First-principles data

Formula; System; Functional; Remark; Decadic logarithm of the reaction rate constant in cm³ per molecule per second at 100 °C in the high-pressure limit; Decadic logarithm of the reaction rate constant in cm³ per molecule per second at 200 °C in the high-pressure limit; Decadic logarithm of the reaction rate constant in cm³ per molecule per second at 300 °C in the high-pressure limit; Decadic logarithm of the reaction rate constant in cm³ per molecule per second at 400 °C in the high-pressure limit
gas-phase protolytic ligand exchange between Al(CH3)3 and HN(CH3)2 forming Al(N(CH3)2)(CH3)2 and CH4; -; transition-state theory with Eckart tunneling on CCSD(T)//ωB97X-D3(BJ); the same calculation in ωB97M-V missed its lab check on rates; -16.3; -15.9; -15.6; -15.4
homogeneous gas reaction in which BCl3 and AlH3 swap ligands to yield BHCl2 and AlH2Cl; -; transition-state theory with Eckart tunneling on PBE0-D3(BJ)//ωB97X-D3(BJ); "not checked against measurements; in ωB97M-V at 300 °C it's limited by collisions, so only an upper bound; overstated, as the saddle lies below the reactants; a second search found a slower path, over a saddle"; -9.3; -9.3; -9.3; -9.2
gas-phase reaction MoO2Cl2 + C6H5OH → MoO2(OC6H5)Cl + HCl; "second reactant: a molecular model of a phenolic hydroxyl; surface modeled: an oxidised carbon mask, or a resist"; transition-state theory with Eckart tunneling on r2SCAN-D4//ωB97X-D3(BJ); not checked against measurements; -19.9; -19.0; -18.3; -17.9
gas-phase abstraction pathway from CuCl + SiH3 to Cu + SiH3Cl; -; transition-state theory with Eckart tunneling on r2SCAN-D4//ωB97X-D3(BJ); "not checked against measurements; in ωB97M-V at 300 °C it's limited by collisions, so only an upper bound; overstated, as the saddle lies below the reactants"; -9.3; -9.3; -9.3; -9.2
gas-phase protolysis Pt(CH3)2(cod) + CH3OH → Pt(CH3O)(CH3)(cod) + CH4; cod: 1,5-cyclooctadiene; transition-state theory with Eckart tunneling on r2SCAN-D4//ωB97X-D3(BJ); the same calculation in ωB97M-V missed its lab check on rates; -29.6; -26.6; -24.6; -23.1
gas-phase reaction SiCl(CH3)3 + SiH3OSiOSiH3 → Si(CH3)3(SiCl(OSiH3)2); "second reactant: a molecular model of a twofold Si, which is a silylene; surface modeled: silica"; transition-state theory with Eckart tunneling on PBE0-D3(BJ)//ωB97X-D3(BJ); not checked against measurements; -22.1; -20.7; -19.8; -19.2
the gas-phase silylation Rh(C2H4)2(acac) + Si2H6 → Rh(C2H4)2(SiH3) + SiH3OC(CH3)(CHC(CH3)(O)); acac: acetylacetonate; transition-state theory with Eckart tunneling on r2SCAN-D4//ωB97X-D3(BJ); "not checked against measurements; a far lower saddle may exist; the pair may be trapped as a complex"; -22.4; -20.8; -19.8; -19.0
homogeneous gas reaction in which SiHCl3 and AlH(CH3)2 swap ligands to yield SiH2Cl2 and Al(CH3)2Cl; -; transition-state theory with Eckart tunneling on r2SCAN-D4//ωB97X-D3(BJ); "not checked against measurements; overstated, as the saddle lies below the reactants"; -13.8; -14.0; -14.2; -14.2
vapor-phase abstraction reaction of SiH3I with hydrogen atoms producing SiH3 and HI; -; transition-state theory with Eckart tunneling on PW6B95-D3(BJ)//ωB97X-D3(BJ); -; -12.0; -11.5; -11.1; -10.9
gas-phase protolytic ligand exchange between Zn(C2H5)2 and CH3CH(CH3)OH forming Zn(CH3CH(CH3)O)(C2H5) and C2H6; -; transition-state theory with Eckart tunneling on r2SCAN-D4//ωB97X-D3(BJ); the same calculation in ωB97M-V missed its lab check on rates; -21.2; -20.1; -19.4; -18.9
gas-phase reaction Al(CH3CH(CH3)O)(CH3)2 + Si(OH)3(Si(OH)3) → Al(Si(OH)3)(CH3)2 + Si(OH)3(OCH(CH3)2); "second reactant: a molecular model of an oxygen vacancy, which is an Si-Si bond; surface modeled: silica"; transition-state theory with Eckart tunneling on r2SCAN-D4//ωB97X-D3(BJ); "not checked against measurements; the pair has a much lower bound form, so the molecule may stay on the site instead; another of the model's groups binds in the highest saddle, which may lie too low; overstated, as the saddle lies below the reactants"; -15.2; -15.8; -16.2; -16.4
gas-phase reaction HF + Si(OH)(OSiH3)3 → H2O + SiF(OSiH3)3; "second reactant: a molecular model of a lone silanol; surface modeled: silica"; transition-state theory with Eckart tunneling on CCSD(T)//ωB97X-D3(BJ); not checked against measurements; -26.0; -23.6; -21.9; -20.7
the gas-phase reaction HfCl4 + HOSiH2OSiH2OH → Hf(OSiH2OSiH2OH)Cl3 + HCl; "second reactant: a molecular model of a pair of neighbouring silanols; surface modeled: silica"; transition-state theory with Eckart tunneling on ωB97M-V//ωB97X-D3(BJ); "not checked against measurements; a proton relay through the neighboring OH wasn't searched, and can be far lower; another of the model's groups binds in the highest saddle, which may lie too low; overstated, as the saddle lies below the reactants"; -9.6; -9.8; -10.5; -11.2
gas-phase abstraction Si(CH3)3(N(CH3)2) + H → Si(CH3)3(N(CH2)(CH3)) + H2; -; transition-state theory with Eckart tunneling on ωB97M-V//ωB97X-D3(BJ); -; -12.4; -12.0; -11.8; -11.5
gas-phase reaction CH3CH2SH + Si(CH3)(OSiH3)3 → CH4 + Si(OSiH3)3(SCH2CH3); "second reactant: a molecular model of a methyl; surface modeled: a low-k organosilicate"; transition-state theory with Eckart tunneling on PW6B95-D3(BJ)//ωB97X-D3(BJ); not checked against measurements; -47.2; -40.7; -36.5; -33.4
gas-phase proton-transfer reaction Ga(C2H5)3 + HI → Ga(C2H5)2I + C2H6; -; transition-state theory with Eckart tunneling on ωB97M-V//ωB97X-D3(BJ); this method missed its lab check on rates; -15.5; -15.1; -14.8; -14.6
gas-phase ligand exchange Ru(acac)2(CO)2 + SiH2Cl2 → Ru(acac)Cl(CO)2 + SiH2ClOC(CH3)(CHC(CH3)(O)); acac: acetylacetonate; transition-state theory with Eckart tunneling on PW6B95-D3(BJ)//ωB97X-D3(BJ) (ωB97X-V for some structures); not checked against measurements; -26.5; -24.2; -22.7; -21.5
gas-phase proton-transfer reaction SiBr4 + HI → SiBr3I + HBr; -; transition-state theory with Eckart tunneling on CCSD(T)//ωB97X-D3(BJ); "the same calculation in ωB97M-V missed its lab check on rates; its basis overbinds saddles with such heavy atoms, so the barrier is probably too low"; -38.1; -32.7; -29.2; -26.7
gas-phase reaction H2O + SiF(OSiH3)3 → HF + Si(OH)(OSiH3)3; "second reactant: a molecular model of a fluoride; surface modeled: silica"; transition-state theory with Eckart tunneling on PW6B95-D3(BJ)//ωB97X-D3(BJ); not checked against measurements; -29.4; -26.2; -24.0; -22.4
abstraction reaction NbI5 + CH3 → NbI4 + CH3I in the gas phase; -; transition-state theory with Eckart tunneling on PW6B95-D3(BJ)//ωB97X-D3(BJ); "not checked against measurements; overstated, as the saddle lies below the reactants"; -11.2; -11.3; -11.4; -11.4
gas-phase proton-transfer reaction BCl3 + N2H4 → BCl2NHNH2 + HCl; -; transition-state theory with Eckart tunneling on CCSD(T)//ωB97X-D3(BJ); the same calculation in ωB97M-V missed its lab check on rates; -15.1; -14.8; -14.6; -14.4
the gas-phase ligand exchange Cu(Me-amd) + BH3 → CuH + BH2N(C(CH3)(NCH3))(CH3); Me-amd: N,N'-dimethylacetamidinate; transition-state theory with Eckart tunneling on r2SCAN-D4//ωB97X-D3(BJ); "not checked against measurements; in ωB97M-V at 300 °C it's limited by collisions, so only an upper bound; overstated, as the saddle lies below the reactants; the pair may be trapped as a complex"; -9.2; -9.2; -9.1; -9.1
vapor-phase NH3 addition to MoO2I2 producing MoO(NH2)(OH)I2; -; transition-state theory with Eckart tunneling on PW6B95-D3(BJ)//ωB97X-D3(BJ); "not checked against measurements; may be far slower at low pressure"; -27.2; -24.4; -22.5; -21.1
the gas-phase ligand exchange SiH2Cl2 + AlI3 → SiHCl2I + AlHI2; -; transition-state theory with Eckart tunneling on PBE0-D3(BJ)//ωB97X-D3(BJ); not checked against measurements; -23.9; -22.1; -20.9; -20.1